Crystal; Case; Theory; Remark; Result
amorphous InGaZnO₄; "Ga atom (bonded to 5 O; 3.66 Å from the defect) at interstitial H (charge +1; as a hydroxyl; nearest metals Zn at 2.2 Å, In at 2.6 Å, Ga at 2.7 Å, In at 2.8 Å and Ga at 2.9 Å)"; r²SCAN; "such values missed their lab check; a learned potential made the glass"; "⁷¹Ga quadrupole coupling constant (C_Q) 18.5 MHz; asymmetry ηQ of the quadrupole coupling tensor 0.09"
low quartz (SiO₂); (F_O + Mg_Si) complex, charge 0, spin 1/2, about C1 symmetry, nucleus: O with 1 Si at 1.67 Å and 1 Mg at 1.99 Å, with the most spin; HSE06; HSE06, which gave the structure, may spread the hole too far; "¹⁷O HFC principal value Aii (lowest in magnitude) 83.5 MHz; oxygen-17 hyperfine interaction tensor eigenvalue with the middle absolute value 84.5 MHz; ¹⁷O principal hyperfine coupling constant (largest in magnitude) -296 MHz; core correction A1c to the ¹⁷O Fermi-contact hyperfine coupling 106 MHz"
gas-phase reaction CrF → Cr + F; -; ωB97M-V//PBE0-D3(BJ); -; "enthalpy of bond dissociation at 298 K 482.7 kJ mol⁻¹; reaction free energy at 298 K and 1 bar 455 kJ mol⁻¹; reaction free energy at 500 K and 1 bar 435 kJ mol⁻¹; reaction free energy at 700 K and 1 bar 415 kJ mol⁻¹"
gas-phase reaction AlH2(OEt) → AlH3 + MeCHO; -; PBE0-D3(BJ); -; "imaginary frequency of the transition state (absolute value) 234 cm⁻¹; interatomic distance between carbon and hydrogen in the transition state, for the bond that breaks 2.196 angstrom; interatomic distance between aluminum and oxygen in the transition state, for the bond that breaks 1.968 angstrom; transition-state Al-H bond length (bond being formed) 1.645 angstrom"
Mo(CH₃)Cl₃* on Mo(111); -; rev-vdW-DF2; some starts fell apart, so it may be short-lived; "adsorbate net charge from Bader charge analysis -1.69 e; adsorbate-induced work function change, one adsorbate per 1.2 nm² 0.10 eV; wavenumber of the stiffest harmonic adsorbate mode 2928 cm⁻¹"
adsorbate-free Ir(111); etch step O2(g) → O (on 1 Ir) + O (on 3 Ir) (O2 breaking its O-O bond), 1.02 nm² cell; RPBE//r2SCAN+rVV10; "not checked against measurements; its electronic state is in doubt"; energy of reaction, separated reactants to product -1.76 eV
the gas-phase dissociation HfMeCl → HfMe + Cl; -; ωB97M-V//ωB97X-D3(BJ); not checked against measurements; D_0 5.18 eV
Ge(001)-(2×1)-Cl surface; "reaction SiH4(g) + Cl* → H* + SiH3Cl(g) (exchange with a surface group; the two bonds swap partners) at a surface Ge atom, 2.56 nm² cell"; ωB97M-V//r2SCAN+rVV10 with a CCSD(T) cluster correction; not checked against measurements; "activation barrier from the adsorbed state 1.36 eV; apparent barrier referenced to separated reactants 1.20 eV; energy barrier of the reverse surface reaction, from adsorbed products 1.77 eV; energetic span of the reaction path, desorption included (largest rise from any state to a later one) 1.36 eV"
Fe + Rb system (two neutral atoms in free space); lowest electronic state found, spin-unrestricted; scalar-relativistic r2SCAN; -; "⟨S^2⟩ at 0.25 Å separation 0.76; ⟨S^2⟩ at 0.3 Å separation 0.76; ⟨S^2⟩ at 0.35 Å separation 0.75; ⟨S^2⟩ at 0.4 Å separation 8.75; ⟨S^2⟩ at 0.45 Å separation 8.75; ⟨S^2⟩ at 0.5 Å separation 0.76"
one nitrogen atom introduced into the amorphous MoN structure; in one cell, at the most stable site, with nearby atoms Mo 1.92, Mo 1.93, Mo 2.26 Å away, without zero-point energy; PBEsol on rescaled r2SCAN geometries; "not checked against measurements; a most stable site has a host atom moved to another place, and a lower one may have been missed; a learned potential made the glass"; solution energy Es per dissolved atom at the energetically preferred site, from N₂ gas -0.94 eV
gas-phase In(SiH₃)⁺ production via e⁻ + In(SiH₃)₂ → In(SiH₃)⁺ + SiH₃ + 2e⁻; -; CCSD(T)//ωB97X-D3(BJ); not checked against measurements; 0 K thermochemical threshold energy 8.37 eV
rock salt-type Al₀.₆₇Sc₀.₃₃N:Lu (2.08% of cations); stress-free, one quasi-random Al31Sc16LuN48 cell; r2SCAN+rVV10; -; "mean Al charge state from Bader partitioning, positive for electron loss 2.52 e; mean Sc charge state from Bader partitioning, positive for electron loss 1.89 e; mean Lu charge state from Bader partitioning, positive for electron loss 1.93 e; mean N charge state from Bader partitioning, positive for electron loss -2.30 e"